Simulation summary

| compound | space group | system | lab value | functional | result |
|---|---|---|---|---|---|
| LiNi$_{3}$B$_{2}$ | P6$_{2}$22, hexagonal | - | - | PBE | density 5.82 g/cm³; energy above competing phases -93 meV/atom; cohesive energy 5.08 eV/atom; states at Fermi level 0.28 per eV per atom |
| Mn$_{2}$RuPd$_{4}$Pt$_{5}$ | Cmmm, orthorhombic | - | - | r²SCAN | volume 15.0 Å³ per atom |
| Mn$_{4}$Al$_{5}$Cr$_{3}$O$_{16}$ | P2/m, monoclinic | - | - | r²SCAN+U | largest atomic moment 4.02 μB; magnetisation 0.00 T; lead of parallel spins over the best other order -28 meV per magnetic atom |
| SrBe3O4 | P-62c | - | - | DD-r²SCANH with spin-orbit coupling | calculated band gap 7.40 eV |
| LiSiON | Pmn2$_{1}$, orthorhombic | - | - | r²SCAN | volume 9.7 Å³ per atom |
| Sr2CuO2F2 | I4/mmm | - | - | r²SCAN | calculated least direct gap 1.40 eV |
| AuCe₂N₂Br | P4/nmm, #129 | - | - | r²SCAN | bulk modulus 38 GPa |
| GaTaN$_{2}$ | R-3m, rhombohedral | - | - | r²SCAN | density 10.89 g/cm³ |
| nickel trifluoride | R-3, rhombohedral | transition: Curie | - | PBE+U linear response, Monte Carlo | Curie temperature by linear response 166 K |
| half-Heusler MnRuSb | - | - | - | r²SCAN | net moment 0.00 μB per atom |
| Sr$_{3}$LaCrTc$_{3}$O$_{12}$ | P1, triclinic | - | - | r²SCAN | energy of formation -2.61 eV per atom |
| Ba3InRu2O9 | P63/mmc | - | - | r²SCAN | largest atomic moment 1.37 μB; magnetisation 0.00 T; lead of parallel spins over the best other order -10 meV per magnetic atom |
| Mn$_{3}$Ge$_{2}$Sb | Cmcm, orthorhombic | - | - | r²SCAN | net moment 1.62 μB per atom |
| PtGa | Pm-3m | - | - | r²SCAN | volume 14.8 Å³ per atom |
| ZnMn6O7 | R-3 | - | - | r²SCAN+U | calculated least direct gap 2.11 eV |
| ErTi$_{3}$Bi$_{4}$ | Fmmm, orthorhombic | - | - | PBE | energy of formation -0.39 eV per atom |
| PbHgMoO$_{5}$ | C2/c, monoclinic | - | - | HSE06 | calculated band gap 3.94 eV |
| Bi$_{8}$S$_{3}$ | R-3m, rhombohedral | - | - | r²SCAN+rVV10 | net moment 0.00 μB per atom |
| TaHS$_{2}$ | Cm, monoclinic | - | - | r²SCAN+D3 | calculated band gap 0.69 eV |
| K5CuSb2 | P63/mmc | - | - | r²SCAN | net moment 0.00 μB per atom |
| CsTlTiO$_{3}$ | Cmcm, orthorhombic | - | - | r²SCAN | electronic permittivity by r2SCAN 4.04 |
| EuYClF$_{4}$ | P4/nmm, tetragonal | - | - | r²SCAN | volume 17.5 Å³ per atom |
| Rb2CuRhBr6 | Fm-3m | - | - | r²SCAN+rVV10 | calculated band gap 0.30 eV |
| RbEuV$_{2}$O$_{7}$ | R3, rhombohedral | - | - | the free ion's multiplets | free f ion's effective moment at 300 K 3.1 μB |
| CdSb$_{2}$O$_{6}$ | P-31m, trigonal | - | - | AFQMC on cohesion (with the RPA's size correction) | cohesive energy by AFQMC 4.10 eV per atom; share of the cohesive energy that comes from correlation 53 % |
| yellow mercuric iodide | Cmc2$_{1}$, orthorhombic | - | density = 6.094 g/cm³ (β (yellow, orthorhombic)) | vdW-DF3-opt2 | density 6.52 g/cm³; energy above competing phases -48 meV/atom |
| ZnGaAlTe$_{4}$ | I-4, tetragonal | - | - | HSE06 | calculated band gap 1.93 eV |
| Ti$_{7}$In | P-6m2, hexagonal | - | - | r²SCAN | energy of formation -0.05 eV per atom |
| Ni3O4 | C2/m | - | - | r²SCAN | volume 9.9 Å³ per atom |
| LuOTe | I4/mmm | - | - | PBE | calculated band gap 0.00 eV |
| NaBiSI$_{2}$ | Cmcm, orthorhombic | - | - | r²SCAN | volume 32.5 Å³ per atom |
| Sc$_{3}$Zr$_{3}$CoBi$_{2}$ | P-62m, hexagonal | - | - | LDA | energy of formation -0.48 eV per atom |